Computed values

compound  case  method  remark  vertical level above valence band of orthorhombic Hf0.5Zr0.5O2 (charge 0 to -1) [eV]  Franck-Condon relaxation energy in charge state -1 after the vertical transition from 0 [eV]  vertical level above valence band of orthorhombic Hf0.5Zr0.5O2 (charge -1 to 0) [eV]  Franck-Condon relaxation energy in charge state 0 after the vertical transition from -1 [eV]  ΔQ (0/-1) [amu^½ Å]
O-vacancy defect near the Hf0.5Zr0.5O2(100) (orthorhombic)/SiO2 (amorphous) interface  5.9 Å into the orthorhombic Hf0.5Zr0.5O2 from interface 1, at a site bonded to 1 Hf + 2 Zr  HSE06 hybrid DFT  one site in one model; this method missed its lab check  5.76  0.70  4.21  0.85  2.5